Computed values

According to transition-state theory on rev-vdW-DF2//r2SCAN+rVV10 (no better than guessing on published processes), the initial uptake of tricarbonyl(1,3-cyclohexadiene)ruthenium after the inhibitor butanal (100 Pa; a full layer wherever it stays) on pristine Ru(0001) against a methylated amorphous SiO$_2$ model of SiOCH bearing 2.8 Si-CH$_3$ and 1.4 OH groups per nm² (gas-phase precursor at a pressure of 10 Pa) (remark: this method missed its lab check on sticking probabilities; first steps on ideal surfaces, not a film's selectivity; one patch of a glass that a learned potential made; the limits are for a further step that takes 1 s or no time; the slab may have a lower form; this approach missed its lab check on selectivity; uptake on Ru(0001) may be too high) has a lower limit of the common logarithm of the Ru(0001)-to-SiOCH uptake-rate ratio at 150 °C of -0.4, a lower limit of the common logarithm of the Ru(0001)-to-SiOCH uptake-rate ratio at 250 °C of -0.6, a lower limit of the common logarithm of the Ru(0001)-to-SiOCH uptake-rate ratio at 350 °C of -0.7, a maximum log10 ratio of uptake rates, Ru(0001) over SiOCH, at 150 °C (upper bound) of 2.0, a maximum log10 ratio of uptake rates, Ru(0001) over SiOCH, at 250 °C (upper bound) of 1.2 and a maximum log10 ratio of uptake rates, Ru(0001) over SiOCH, at 350 °C (upper bound) of 0.6.